Calculated properties

DFT-LDA gives a 5-layer stack of WS2 in AbA BcB CaC AbA CaC stacking (sites lettered from the bottom, anions in capitals) (remark: not checked against measurements) a valence band edge Ev relative to the vacuum above the top surface of -5.260 eV and a conduction band minimum relative to the top vacuum level of -4.346 eV.
HSE06 on r2SCAN+rVV10 geometries gives multilayer MoS2 with 5 layers in AbA–BcB–CaC–AbA–BcB registry (sites lettered from the bottom, anions in capitals) (remark: not checked against measurements) a VB edge position at Γ relative to E_vac on the upper side of -5.837 eV, a contribution of layer 1 from the bottom to the valence band maximum of 1 %, a contribution of layer 2 from the bottom to the valence band maximum of 10 %, a contribution of layer 3 from the bottom to the valence band maximum of 32 %, a contribution of layer 4 from the bottom to the valence band maximum of 42 % and a contribution of layer 5 from the bottom to the valence band maximum of 14 %.